DFT results

We ran DFT-PBEsol on Ge1 Sb1 Sn1 [P-3m1] and found that its formation energy is 0.17 eV per atom. We ran DFT-HSE06 on the lithium calcium lead chloride Li2CaPbCl6 [R3] (ε = +3% along [0001], all other strain components zero) and found that its calculated band gap is 5.42 eV. We ran PET-OMat-S (machine-learned potential) on intermetallic HfMn2Zn3 [P4/mmm] (remark: not the ground state) and found that its formation energy is -0.04 eV per atom. We ran r2SCAN+rVV10 on C4HN5 [P21/c] ((010) in-plane biaxial strain of +2.4%) (remark: doubtful) and found that its hole mass (harmonic mean over directions) is 6.539 m_e. When TiSn2S2Te2Se2 [C2/m] (-2% biaxial strain in the (100) plane) is calculated with rev-vdW-DF2, the density of states within about 0.2 eV of the Fermi level is 0.382 states/eV per atom, the energy relative to the unstrained cell is 4.263 meV/atom and the mean in-plane stress, positive in tension is -1.310 GPa. We ran DFT-r2SCAN on CoCuInSb [P2/m] (on the lattice of CoAuInSb) and found that its density of states within about 0.2 eV of the Fermi level is 0.609 states/eV per atom. We ran r2SCAN+D3(BJ) on C18H10Cl2N2O4 [P21/c] (at 4 GPa) (remark: doubtful: a label or description may not fit the structure that was computed) and found that its shortest distance from H to its first shell of neighbours is 1.075 Å and its longest distance from H to its first shell of neighbours is 1.095 Å. When Br1 I2 Pt1 [C2/c] (under biaxial strain of +2% in the (001) plane, other dimensions fixed) is calculated with DFT-HSE06, the calculated smallest direct gap is 1.106 eV. We ran vdW-DF-C09 on FeNiHf2O6 [R3] and found that its magnetic moment is 0.60 μB per atom. When S1 Sc4 Se2 Si1 [Cmmm] is calculated with DFT-r2SCAN, the density is 4.165 g/cm³ and the mean distance to the nearest neighbour is 2.679 Å. When anosovite-type tantalum(V) nitride (ε = +3% along [100], all other strain components zero) is calculated with PET-OMAD-S (machine-learned potential), the energy relative to the unstrained cell is 13.74 meV/atom and the uniaxial stress, positive in tension is 11.30 GPa. When Ga3 In1 N1 P1 Sb2 [Pmm2] (with the lattice vectors of InGa3PNAs2) is calculated with DFT-r2SCAN, the density of states within about 0.2 eV of the Fermi level is 0.177 states/eV per atom.